Computed values

SrCu2In2 (I4/mmm) (same cell size and shape as SrIr2In2) was studied in r2SCAN+rVV10, where its average DOS within approximately ±0.2 eV of the Fermi level equals 0.466 states/eV per atom.
MgAl2SnAs4 (I-42m) was studied in PBE0, where its atomic volume equals 25 Å³/atom.
Within MACE-MPA-0 (machine-learned potential), Ti2GaO (R3m) is found to have an atomic volume of 13 Å³/atom.
PbSn4Se5 (R-3m) was studied in PET-OMat-S (machine-learned potential), where its B_0 equals 47 GPa.
Within PET-MAD-S 1.6 (machine-learned potential), Sr2AgO2Cl (R-3m) is found to have an atomic volume of 22 Å³/atom.
KBiSSe (R3m) was studied in SCAN+rVV10 (remark: doubtful), where its hole effective mass (harmonic mean over directions) equals 1.615 m_e.
Within GGA-PBEsol, K2MgBrClI2 (Immm) is found to have an atomic volume of 33 Å³/atom.
BaAgSn (P-6m2) was studied in DFT-LDA, where its atomic volume equals 29 Å³/atom.